When WFeB (Pnma) is calculated with DFT-r2SCAN, the elastic shear modulus is 177 GPa, the E is 440 GPa, the lateral contraction ratio ν is 0.24, the ρ is 13.3 g/cm³, the bulk modulus B is 284 GPa and the elastic anisotropy index Aᵁ is 0.43.